r²SCAN+rVV10 run on OH-terminated α-cristobalite SiO2(101) with 4.9 OH nm⁻² as single silanols, reaction O-GaMe2* + AcOH → O-GaMe(OAc)* + CH4 (co-reactant's ligand exchange; following O-H* + GaMe3 → O-GaMe2* + CH4; the grafted Ga is bonded to one O and one OH of the surface), 1.63 nm² surface cell finished: vacuum-referenced highest occupied level of the unreacted slab = -6.75 eV, energy of the slab's lowest unoccupied state relative to the vacuum level before reaction = -1.49 eV, out-of-plane dipole moment change per cell from the starting surface to the transition state (outward positive) = 0.45 e Å
r²SCAN+rVV10 run on a-Si3N4 with 4.3 NH2/nm² and 4.3 NH/nm², etch step (*N)2Si(OH)2 + H2O(g) + H2O(g) → (*N)Si(OH)3 + *NH + H2O(g) (H2O breaking the Si-N back bond, with a second H2O as the proton's relay; once the site has reacted with 1 H2O), Si site with initial bond lengths Si-O 1.65, 1.66 Å and Si-N 1.74, 1.74 Å, breaking the 1.74 Å bond, 1.16 nm² cell (remark: one patch of a glass that a learned potential made; one site of one small amorphous model; the surface is metastable, as it has a lower form) finished: vacuum-aligned HOMO level of the starting slab = -4.53 eV, slab LUMO energy vs. vacuum before the reaction step = -0.81 eV